Compound & Case & Theory & Remark & Result \\
\hline
clean (0001) surface of β-Si3N4 & Sn atom (bonded to 4 N, and to N of the surface) of intact adsorbed Sn(NMe2)4, surface coverage 0.67 nm⁻² & r²SCAN on r²SCAN+rVV10 geometries & the surface is metastable, as it has a lower form; less sure, as electrons probably drifted into a level that the hole pulls down & Q_Bader of Sn (final state, incl. core-hole charge) 2.28 e; gain in QTAIM electron population of the adsorbate due to the core hole (exaggerates the charge transfer) 0.37 \\
one Sn interstitial in carbon-doped oxide (SiCOH) with a methyl-to-Si ratio of 1/3 & net charge 0, mean of the cells & r²SCAN & the glass is a bond-switching model & QTAIM charge of Sn at the start of migration 0.93 e; net spin moment at the start of migration 0.0 Bohr magnetons; nearest-neighbor distance of Sn in the initial state of migration 1.77 Å; E_strain of the glass (initial state of migration) 4.94 eV \\
Sn on Ru's site in amorphous Ru80P20 & mean over sites & r²SCAN & a learned potential made the glass & Bader charge on the Sn atom 0.69 e; V_Bader(Sn) 14.8 Å^3; m_Sn 0 Bohr magnetons; nearest-neighbour distance from Sn 2.61 Å \\